Crystal; Symmetry; Theory; Volume [A^3/atom]
Tl2VF7; Fd-3m; r2SCAN meta-GGA; 18.9
NbCuAu7In; Cm; HSE06 hybrid DFT; 17.3
HfTa2C2; Fddd; r2SCAN meta-GGA; 13.5
LiAlTa2WO10; P-421m; r2SCAN meta-GGA; 10.9